First-principles data

* Ta8Pd in I4/mmm, (100) surface, 14.4 Å film: GGA-PBEsol WF 4.08 eV
* monoclinic Ti6AsPO in #8: MACE-MPA-0 (machine-learned potential) volume per atom 14.1 Å³/atom
* monoclinic GeSeTe in #12, 2D sheet, 2L: rVV10 WF 4.99 eV
* tetragonal TiWPt2Si4 in #123: GGA-PBEsol density of electronic states g(E) within roughly 0.4 eV on either side of the Fermi level 0.492 states/eV per atom
* (101) tetragonal SrYSe2F surface in #129, 7.8 Å thick film: optB88-vdW (remark: doubtful: it includes the strain energy of another functional's geometry) specific surface energy 0.77 J/m²
* tetragonal CuGa5 in #140, neutral native Cu interstitial, supercell size: 24 atoms: DFT-LDA density of electronic states g(E) within roughly 0.4 eV on either side of the Fermi level 0.328 states/eV per atom
* trigonal Ba3CaIr2O9 in #164, neutral Ba monovacancy (site 2 of 2), supercell size: 30 atoms: r²SCAN (remark: doubtful) density of electronic states g(E) within roughly 0.4 eV on either side of the Fermi level 0.312 states/eV per atom, spin polarization near the Fermi level -42.38 %, M_tot per cell 4 μ_B, highest spin magnetic moment among all atomic sites 1.034 μ_B
* rhombohedral LaB2C in #166: PET-OMat-S (machine-learned potential) Hill shear modulus 102.7 GPa, VRH-averaged elastic modulus E 248.4 GPa, elastic stiffness coefficient c11 326.9 GPa, elastic stiffness coefficient c12 63.76 GPa, elastic stiffness coefficient c13 65.10 GPa, elastic stiffness coefficient c33 250.1 GPa
* tetragonal SrCa2Zn3 in #123: optB88-vdW density of electronic states g(E) within roughly 0.2 eV on either side of the Fermi level 0.723 states/eV per atom
* hexagonal La2Ni2GeSi in #187, Pt dopant on a Ni site (next to 3 Ge), site fraction 1/8: optPBE-vdW density of electronic states g(E) within roughly 0.4 eV on either side of the Fermi level 0.915 states/eV per atom
* (010) monoclinic AgCdGaTe3 surface in #8, 8.9 Å thick film: r²SCAN CBM depth below vacuum 3.64 eV
* FeRhNi2 in I4/mmm, (100) surface, 7.1 Å film: HSE density of electronic states g(E) within roughly 0.2 eV on either side of the Fermi level 0.286 states/eV per atom, spin polarization near the Fermi level -23.57 %, highest spin magnetic moment among all atomic sites 3.534 μ_B
* tetragonal VRh in #123, Ag dopant on a vanadium site, site fraction 1/16: PET-OMAD-S (machine-learned potential) substitutional energy 1.42 eV
* hexagonal YNb2B6 in #191: PET-OMat-S (machine-learned potential) Hill shear modulus 204.0 GPa, VRH-averaged elastic modulus E 471.3 GPa, elastic stiffness coefficient c11 520.7 GPa, elastic stiffness coefficient c12 39.49 GPa, elastic stiffness coefficient c13 140.8 GPa, elastic stiffness coefficient c33 370.8 GPa
* tetragonal V4Mo3Fe in #123, neutral Fe on the Mo site (8-fold site), 32-atom supercell, referenced to the pure elements: r²SCAN (remark: doubtful) formation enthalpy 0.43 eV
* (10-10) trigonal Pt3Pd2Cu surface in #164, 9.4 Å thick film: GGA-PBEsol density of electronic states g(E) within roughly 0.2 eV on either side of the Fermi level 1.550 states/eV per atom
* tetragonal Co2PdNi2 in #139: r²SCAN volume per atom 11.6 Å³/atom
* orthorhombic NiCu5Al2 in #70, Zn dopant on an Al site, site fraction 1/8: r²SCAN density of electronic states g(E) within roughly 0.4 eV on either side of the Fermi level 0.363 states/eV per atom
* rhombohedral Cd4HgS4Se in #160: r²SCAN formation energy from the elements -0.69 eV per atom
* orthorhombic ordered Si0.5Ge0.5 in #38, Sb dopant on a Si site (next to 3 Ge and 1 Si), biaxial ε∥ = +1.5% on (10-10), 25% Sb: GGA-PBEsol length of lattice vector a 13.06 Å, b-axis length 3.981 Å, unit-cell edge length c 7.037 Å, doped-site bond distance d_avg, averaged over the 4 nearest neighbours 2.603 Å, relative change in mean atomic volume 4.331 %
* monoclinic In3Ga2As2Sb3 in #5, N dopant on an As site (next to 4 In), site fraction 1/6: MACE-MPA-0 (machine-learned potential) substitutional energy 1.42 eV
* rhombohedral Y2SnN in #166, neutral N monovacancy, supercell size: 28 atoms: r²SCAN density of electronic states g(E) within roughly 0.4 eV on either side of the Fermi level 0.403 states/eV per atom
* monoclinic AgZnGaS3 in #8: GGA-PBEsol calculated maximum bandgap in the neighbourhood of the Fermi energy 0.717 eV, calculated gap between the highest occupied and lowest unoccupied levels 0.717 eV
* InAlP2 in Cm, neutral P-on-In antisite (site 1 of 3), 36-atom cell: GW (G₀W₀@r2SCAN) calculated gap between the highest occupied and lowest unoccupied levels 1.049 eV